Simulation summary

the orthorhombic ordered Ba₀.₅Ca₁.₅Ge (110) surface [No. 26] (8.6 Å slab) was studied in HSE06, where its mean distance to the nearest neighbour equals 3.054 Å, its distance between the film's outermost nuclei equals 7.908 Å and its shortest distance between two atoms equals 2.965 Å.

Within r2SCAN, the orthorhombic VNi₃ (100) surface [No. 59] (8.1 Å slab) is found to have a mean distance to the nearest neighbour of 2.395 Å, a distance between the film's outermost nuclei of 6.085 Å and a shortest distance between two atoms of 2.360 Å.

Within PBEsol, the monoclinic TaTe₂Br₂ (110) surface [No. 12] (11.1 Å slab) is found to have a mean distance to the nearest neighbour of 2.693 Å, a distance between the film's outermost nuclei of 10.99 Å and a shortest distance between two atoms of 2.502 Å.

the monoclinic ordered FrBr₀.₄I₀.₆ (110) surface [No. 12] (10.1 Å slab) was studied in HSE06, where its mean distance to the nearest neighbour equals 3.607 Å, its distance between the film's outermost nuclei equals 9.255 Å and its shortest distance between two atoms equals 3.425 Å.

Within PBEsol, a film with its surfaces parallel to the (001) planes of Ba₄InO (slab thickness of about 9 Å, indexed in the ordered cell, Ba atoms nearest the surface replaced with Ca) is found to have a mean distance to the nearest neighbour of 2.553 Å, a height between the outermost atoms of 6.037 Å and a distance from a replaced site to the nearest atom of the rest of the film of 2.171 Å.

the rhombohedral ordered Hg₀.₅Zn₀.₅S₀.₅Se₀.₅ (112̄0) surface [No. 160] (8.1 Å slab) was studied in r2SCAN, where its mean distance to the nearest neighbour equals 2.394 Å, its distance between the film's outermost nuclei equals 7.055 Å and its shortest distance between two atoms equals 2.291 Å.

the orthorhombic Ca₃VN₃ (001) surface [No. 63] (5.0 Å slab) was studied in HSE06, where its mean distance to the nearest neighbour equals 2.052 Å, its distance between the film's outermost nuclei equals 2.599 Å and its shortest distance between two atoms equals 1.805 Å.

Within r2SCAN, the monoclinic Ba₄AuAg₂ (110) surface [No. 12] (13.8 Å slab) is found to have a mean distance to the nearest neighbour of 3.144 Å, a distance between the film's outermost nuclei of 12.88 Å and a shortest distance between two atoms of 2.852 Å.

the monoclinic CrRu₂ (001) surface [No. 12] (18.1 Å slab) was studied in PBEsol, where its mean distance to the nearest neighbour equals 2.549 Å, its distance between the film's outermost nuclei equals 16.34 Å and its shortest distance between two atoms equals 2.498 Å.

The (100) surface of NiIn3 [P42/mnm] (13.5 Å film) was studied in PBEsol, where its mean distance to the nearest neighbour equals 2.605 Å, its distance between the film's outermost nuclei equals 12.11 Å and its shortest distance between two atoms equals 2.478 Å.

Within r2SCAN, the (0001) surface of CsMo3S3 [P63/m] (11.0 Å film) is found to have a mean distance to the nearest neighbour of 2.620 Å, a distance between the film's outermost nuclei of 8.840 Å and a shortest distance between two atoms of 2.440 Å.

the monoclinic W₂Mo₂Co (010) surface [No. 8] (4.7 Å slab) was studied in r2SCAN, where its mean distance to the nearest neighbour equals 2.489 Å, its distance between the film's outermost nuclei equals 3.139 Å and its shortest distance between two atoms equals 2.414 Å.